rev-vdW-DF2 run on RhCl3 adsorption on Si-terminated MnP-type RhSi(011), axes ordered b < a < c (remark: some starts fell apart, so it may be short-lived) finished: minimum adsorbate–surface Rh–Si distance = 2.23 Å, minimum Rh(ads)-Rh(surf) bond distance = 2.72 Å, minimum adsorbate–surface Cl–Rh distance = 2.57 Å, minimum adsorbate–surface Cl–Si distance = 2.16 Å, length of the longest Rh-Cl bond within the adsorbed species = 2.73 Å